Compound	Space group	Theory	Result
hexagonal AlMoO3	P63/mmc	r²SCAN+U	density 5.37 g/cm³; energy above competing phases 15 meV/atom
orthorhombic Hf2SnO5	Pnma	r²SCAN+rVV10	density 8.88 g/cm³; energy above competing phases 77 meV/atom; cohesive energy 7.07 eV/atom
monoclinic PtAu2ZrO5	Pm	r²SCAN	density 10.60 g/cm³; energy above competing phases 88 meV/atom; cohesive energy 5.00 eV/atom; states at Fermi level 0.10 per eV per atom
triclinic Ag2GaBO4	P-1	r²SCAN	density 6.59 g/cm³; cohesive energy 4.76 eV/atom